In5AlAs6 (P3m1), neutral Al-on-As antisite (site 4 of 6), 36-atom cell by HSE06+D3(BJ) (remark: doubtful: the moment doesn't fit the electron count, so bands are partly filled on this k-mesh) → calculated gap between filled and empty levels 0.000 eV, net spin moment of the cell 0.997 μB, largest spin moment on one atom 0.062 μB
Pb3SnS2Se2 (No. 25), P atom occupying a Se lattice site (PSe) (next to 6 Pb), substitution level 1/8 by TM → calculated gap between filled and empty levels 0.000 eV
ordered In0.4Ga0.6N (No. 8), neutral interstitial N (N(i)), 30 atoms/cell by PBEsol (remark: doubtful: it relaxed to a cell whose proportions differ from the given one's by over 8%) → calculated gap between filled and empty levels 0.000 eV
CuSeO4 (copper selenate) (No. 15), neutral Se vacancy defect (VSe), 36 atoms/cell by DSH → calculated gap between filled and empty levels 3.700 eV, net spin moment of the cell 4 μB, largest spin moment on one atom 0.884 μB